Calculated properties

| Formula | System | Functional | Remark | Result |
|---|---|---|---|---|
| clean (100) surface of TiN | reaction Ru(chd)(CO)3 → C9H7O3Ru* + H* (by C-H scission, on the surface's metal atoms; Ru(chd)(CO)3 = tricarbonyl(1,3-cyclohexadiene)ruthenium) at a full inhibitor layer of aniline (bound by aniline → C6H6N* + ½ H2; 4.5 per nm²), less one molecule per cell,, 1.78 nm² cell | rev-vdW-DF2//r2SCAN+rVV10 | not checked against measurements; from a constrained structure, not a true saddle | ΔE‡ relative to the separated reactants 2.06 eV; E$_{a}$ from the adsorbed state 2.57 eV; change in transition-state energy on inhibition, inhibited minus uninhibited, most favourable site on each surface 1.92 eV |
| W(110) (clean surface) | reaction MoCl5 → MoCl4* + Cl* at a full inhibitor layer of pinacolborane (bound by HBpin → BC6H12O2* + ½ H2; 2.7 per nm²), less one molecule per cell,, 1.48 nm² cell | rev-vdW-DF2//r2SCAN+rVV10 | not checked against measurements; from a constrained structure, not a true saddle | ΔE‡ relative to the separated reactants -5.59 eV; E$_{a}$ from the adsorbed state 0.52 eV; change in transition-state energy on inhibition, inhibited minus uninhibited, most favourable site on each surface 0.55 eV |
| amorphous HfO$_{2}$ surface with an OH density of 6.7 nm⁻² | reaction [C6H4FN]H* + Hf(NMe2)4 → [C6H4FN]Hf(NMe2)3* + HNMe2 (Hf(NMe2)4 = tetrakis(dimethylamido)hafnium) at a full inhibitor layer of FC6H4NH2 (bound by FC6H4NH2 + OH* → C6H5NF* + H2O; 3.3 per nm²), 1.19 nm² cell | HSE06-D3(BJ)//r2SCAN+rVV10 | not checked against measurements; an unconfirmed saddle; one patch of a glass that a learned potential made; other bonds change too | ΔE‡ relative to the separated reactants 0.37 eV; E$_{a}$ from the adsorbed state 1.22 eV |
| Ru(0001) (clean surface) | reaction Ru(tmm)(CO)3 → C7H5O3Ru* + H* (by C-H scission; Ru(tmm)(CO)3 = tricarbonyl(trimethylenemethane)ruthenium) at a full inhibitor layer of 1-hexene (bound by BuCHCH2 → C6H11* + ½ H2; 4.4 per nm²), 1.57 nm² cell | rev-vdW-DF2//r2SCAN+rVV10 | not checked against measurements; an unconfirmed saddle; the inhibitors move aside, over an unknown barrier | ΔE‡ relative to the separated reactants 1.85 eV; E$_{a}$ from the adsorbed state 2.28 eV; change in transition-state energy on inhibition, inhibited minus uninhibited, most favourable site on each surface 4.88 eV |
| Cu(111) (clean surface) | reaction Ru(EtCp)(NC4H4) → Ru(EtCp)* + NC4H4* (Ru(EtCp)(NC4H4) = (ethylcyclopentadienyl)(pyrrolyl)ruthenium) at a full inhibitor layer of aniline (bound by aniline → C6H6N* + ½ H2; 5.4 per nm²), less one molecule per cell,, 1.48 nm² cell | r2SCAN+rVV10 | not checked against measurements; a higher saddle may lie on the way; a surface atom is drawn up, over an unknown barrier; from a constrained structure, not a true saddle | ΔE‡ relative to the separated reactants 2.26 eV; E$_{a}$ from the adsorbed state 2.86 eV; change in transition-state energy on inhibition, inhibited minus uninhibited, most favourable site on each surface 2.53 eV |
| low-cristobalite SiO$_{2}$(101) carrying 4.9 single (non-geminal) silanols per nm² | reaction O-H* + Ru(tmm)(CO)3 → O-Ru(CO)3(tmm·H)* (Ru(tmm)(CO)3 = tricarbonyl(trimethylenemethane)ruthenium) at a full inhibitor layer of (dimethylamino)trimethylsilane (bound by SiMe3(NMe2) + H* → SiC3H9* + C2H7N; 2.5 per nm²), 1.63 nm² cell | rev-vdW-DF2//r2SCAN+rVV10 | not checked against measurements; from a constrained structure, not a true saddle | ΔE‡ relative to the separated reactants 2.02 eV; E$_{a}$ from the adsorbed state 2.42 eV; change in transition-state energy on inhibition, inhibited minus uninhibited, most favourable site on each surface 1.42 eV |